First-principles data

formula & space group & method & result \\
\hline
Sn1 Te4 Zr1 & Cmc2$_{1}$, orthorhombic & HSE06 & theoretical E$_{g}$ 0.73 eV \\
Gd2 In1 O7 Sb1 & Imma, orthorhombic & a learned potential, harmonic, on a structure that the potential relaxed and DFT didn't & MLIP-predicted lowest ω$_{opt}$(Γ) (< 0 if imaginary) 51 cm^-1; maximum phonon frequency at Γ from a machine-learned interatomic potential (no NAC) 808 cm^-1; minimum phonon frequency over cell-doubling q-points with a machine-learned interatomic potential (negative values denote imaginary frequencies) 46 cm^-1; most negative phonon frequency (MLIP, 0 if no imaginary modes) 0 cm^-1; MLIP maximum phonon frequency 814 cm^-1; average phonon frequency from a machine-learning interatomic potential 344 cm^-1 \\